LDA run on Zn-doped rock-salt CaO (1 Zn replacing Ca in 16 formula units), stress-free (remark: not checked against measurements) finished: energy ΔE relative to a phase-separated mixture of 0.937 CaO (B1) and 0.063 ZnO (B4) = 44.0 meV per formula unit